Simulation summary

## trigonal TiSiC₂ in #156, substitutional In impurity at the Ti site (InTi) (site 3 of 3), on 1 of 9 sublattice sites
r2SCAN meta-GGA results
ΔE_sub: 3.56 eV

## ScAlN2 in P3m1
DFT (PBEsol) results
cell volume per atom: 12.2 Å³ per atom

## rhombohedral Zr₂CN in #166, (101̄0) facet, 5.7 Å thick film
PET-OMat-S (machine-learned potential) results
specific surface energy: 2.90 J/m2

## rhombohedral ZrSiC₂ in #160, substitutional B impurity at the C site (BC) (next to 1 Si), 1 in every 14, with +3.6% equibiaxial strain parallel to (0001) in the ordered crystal's frame
mBJ results
theoretical widest DOS gap near the Fermi level EF: 0.925 eV
theoretical E_gap (HOMO-LUMO): 0.000 eV